{"formula": "extra Na atom in amorphous SiOₓ with x = 1.5", "case": "charge state +1, averaged over cells", "xc": "RPA on r2SCAN's orbitals", "remark": "not checked against measurements; the glass is a bond-switching model; from 1 of 2 cells", "barrier change versus r2SCAN for 10 Å migration from the most stable site [eV]": -0.03}
{"formula": "Na_i in amorphous CaMgSi2O6", "case": "charge state +1, averaged over cells", "xc": "RPA on r2SCAN's orbitals", "remark": "not checked against measurements; a learned potential made the glass; from 1 of 2 cells", "barrier change versus r2SCAN for 10 Å migration from the most stable site [eV]": -0.02}
{"formula": "Al_i in amorphous Al3O3N", "case": "charge state +1, averaged over cells", "xc": "RPA on r2SCAN's orbitals", "remark": "not checked against measurements; a learned potential made the glass; charge or spin leaves the guest in some cells; a lower path may be missing; from 1 of 2 cells", "barrier change versus r2SCAN for 10 Å migration from the most stable site [eV]": -0.03}